Q: What does DFT (PBEsol) give for CsInO2 (R-3m, rhombohedral)?
A: The elastic modulus C13 is 44.00 GPa, the elastic modulus C33 is 168.2 GPa, the elastic modulus C44 is 30.73 GPa, the ν_VRH is 0.296, the longitudinal sound velocity v_l (polycrystalline) is 4.661 km/s and the S-wave velocity of the polycrystalline material is 2.510 km/s.

Task: estimate the PBEsol+D3 result for CaMgBiCl (R-3m).
Answer: elastic modulus C13 28.12 GPa, elastic modulus C33 73.66 GPa, elastic modulus C44 28.79 GPa and ν_VRH 0.279

Task: estimate the HSE06 hybrid DFT result for ZnScS2 (R-3m, rhombohedral).
Answer: elastic modulus C13 23.09 GPa, elastic modulus C33 159.4 GPa, elastic modulus C44 32.43 GPa, ν_VRH 0.234, longitudinal sound velocity v_l (polycrystalline) 5.532 km/s and S-wave velocity of the polycrystalline material 3.260 km/s

Q: What does DFT (PBEsol) give for HgSbAs (R3m, rhombohedral)?
A: The elastic modulus C13 is 16.46 GPa, the elastic modulus C33 is 33.22 GPa, the elastic modulus C44 is 12.03 GPa, the ν_VRH is 0.297, the longitudinal sound velocity v_l (polycrystalline) is 2.341 km/s and the S-wave velocity of the polycrystalline material is 1.258 km/s.

Q: What does DFT (PBEsol) give for MoCu (P4/mmm)?
A: The elastic modulus C13 is 172.9 GPa, the elastic modulus C33 is 278.9 GPa, the elastic modulus C44 is 130.1 GPa, the ν_VRH is 0.372, the longitudinal sound velocity v_l (polycrystalline) is 5.549 km/s and the S-wave velocity of the polycrystalline material is 2.508 km/s.

Q: What does DFT (PBEsol) give for Al2WO6 (P-31m, trigonal)?
A: The elastic modulus C13 is 167.8 GPa, the elastic modulus C33 is 431.5 GPa, the elastic modulus C44 is 218.3 GPa, the ν_VRH is 0.226, the longitudinal sound velocity v_l (polycrystalline) is 8.583 km/s and the S-wave velocity of the polycrystalline material is 5.110 km/s.

Q: What does DFT (PBEsol) give for CaCuZnAl (R3m, rhombohedral)?
A: The elastic modulus C13 is 22.26 GPa, the elastic modulus C33 is 72.06 GPa, the elastic modulus C44 is 21.81 GPa, the isotropically averaged Drude plasma energy is 5.683 eV, the Drude plasma frequency for light polarized in the basal plane is 6.355 eV and the Drude ħω_p (c-axis component) is 4.018 eV.

Q: What does DFT (PBEsol) give for CsRbK2S2 (P4mm, tetragonal)?
A: The elastic modulus C13 is 14.82 GPa, the elastic modulus C33 is 34.59 GPa, the elastic modulus C44 is 4.56 GPa, the ν_VRH is 0.333, the longitudinal sound velocity v_l (polycrystalline) is 3.041 km/s and the S-wave velocity of the polycrystalline material is 1.521 km/s.